Simulation summary

Q: What does DFT-HSE06 give for Fe6SnGe [P4/mmm]?
A: The E_f is -0.05 eV per atom.

Q: What does r2SCAN+rVV10 give for Co9Ti2Ta [P-3m1, no. 164]?
A: The E_f is -0.09 eV per atom.